With DFT (r2SCAN), we obtain for a neutral Si-on-Mg antisite in Mg4SnSiO8 (F-43m) (28-atom cell) (remark: doubtful: the moment doesn't fit the electron count, so bands are partly filled on this k-mesh) a total spin magnetic moment of the cell of 1.208 μB and a max. atomic spin moment ms of 0.303 μB.

Calculations on Mo substituting for W in TaWSe4 (P-6m2) (1 in 4) with DFT (LDA) yield a N(E) within ~0.4 eV of EF of 0.366 states/eV per atom.

With DFT-PBE, we obtain for a neutral Mo-on-Re antisite (MoRe) in Re2MoO9 (Cmmm) (24-atom supercell, elemental reference states) (remark: doubtful) an energy of formation of -1.29 eV.

With DFT-PBEsol, we obtain for Nb6AlAs (Pm-3) (remark: doubtful) a N(E) within ~0.4 eV of EF of 0.978 states/eV per atom.